Computed values

Sb8Se5STe6 [Cm], +3% uniaxial strain along [100]
functional: HSE06+D3(BJ)
theoretical minimum vertical band gap: 0.756 eV

tin magnesium fluoride SnMg$_2$F$_6$ [No. 189], uniaxially strained by +1% along [0001]
functional: GLLB-SC
theoretical minimum vertical band gap: 6.901 eV

potassium niobium oxide K$_3$NbO$_4$ [No. 121]
functional: LDA
theoretical minimum vertical band gap: 3.428 eV

ZnIn2GeO6 [R3], -2.4% uniaxial strain along [0001]
functional: MN15
theoretical minimum vertical band gap: 5.435 eV

hafnium aluminum fluoride HfAl$_2$F$_8$ [No. 12], -2% equibiaxial strain in (010)
functional: DD-PBE0
theoretical minimum vertical band gap: 5.826 eV

lead cadmium fluoride PbCdF$_4$ [No. 12], using the PbCuF$_4$ cell parameters
functional: HSE06
theoretical minimum vertical band gap: 5.279 eV
directional harmonic mean hole mass ⟨1/m$_h$*⟩⁻¹: 3.229 m₀

Ge$_2$Bi$_2$S$_2$Te$_3$ [No. 160], +1.6% equibiaxial strain in (0001), other strain components zero
functional: HSE06
theoretical minimum vertical band gap: 0.961 eV

sodium potassium niobate (KNaNb$_2$O$_6$) [No. 8]
functional: PBEsol
theoretical minimum vertical band gap: 1.996 eV

carbon (C) [No. 12], uniaxially strained by -0.5% along [100]
functional: HSE06
theoretical minimum vertical band gap: 5.855 eV
directional harmonic mean hole mass ⟨1/m$_h$*⟩⁻¹: 0.487 m₀
measured: unstrained C (diamond, Fd-3m): smallest direct gap = 7.2 eV (298 K), hole mass = 1.1 m_e (300 K)

scandium gallium aluminum phosphide Sc$_3$GaAl$_3$P$_7$ [No. 160]
functional: evGW0@r²SCAN
theoretical minimum vertical band gap: 2.536 eV

Ag$_6$SbNbS$_8$ [No. 115]
functional: LDA
theoretical minimum vertical band gap: 1.642 eV

cadmoselite (cadmium selenide), shear strain of +4.5% between the [11$\bar{2}$0] and [0001] directions
functional: r2SCAN
theoretical minimum vertical band gap: 1.039 eV
measured: unstrained CdSe (hexagonal, P63mc): band gap = 1.74 eV

calcium acetylide (CaC$_2$) [No. 139]
functional: HSE06
theoretical minimum vertical band gap: 3.637 eV

PbHfS3 [R-3]
functional: r2SCAN
theoretical minimum vertical band gap: 2.080 eV

lanthanum yttrium oxide La$_7$YO$_{12}$ [No. 6], under an applied pressure of 3 GPa
functional: vdW-DF
theoretical minimum vertical band gap: 2.786 eV

C18H4Cl4As4S4 [P-1], at 1 GPa
functional: HSE06+D3(BJ)
theoretical minimum vertical band gap: 1.616 eV

gamma-caesium lead iodide [No. 62], +0.75% equibiaxial strain in (001)
functional: HSE06
theoretical minimum vertical band gap: 3.301 eV

ZrAs$_2$O$_6$F$_2$ [No. 164], uniaxially strained by -2.4% along [0001]
functional: HSE06+D3
theoretical minimum vertical band gap: 5.847 eV
elastic strain energy: 0.763 meV atom⁻¹
axial stress under uniaxial loading (tensile positive): -0.279 GPa

GaB$_4$As$_3$PSb [No. 1], +1% equibiaxial strain in (100)
functional: HSE06
theoretical minimum vertical band gap: 2.476 eV

carbon dioxide (CO$_2$) [No. 62], under an applied pressure of 1 GPa
functional: HSE06+D3
theoretical minimum vertical band gap: 8.543 eV

Ti2GeSiO8 [I-4]
functional: WC
theoretical minimum vertical band gap: 2.582 eV

Mg2Lu2O5 [P63/mmc]
functional: r2SCAN
theoretical minimum vertical band gap: 3.230 eV

cubic titanium(IV) sulfide [No. 227], uniaxially strained by -2.4% along [001]
functional: ωB97X
theoretical minimum vertical band gap: 4.183 eV

Li$_2$N$_2$C$_2$SO [No. 6]
functional: DSH
theoretical minimum vertical band gap: 7.634 eV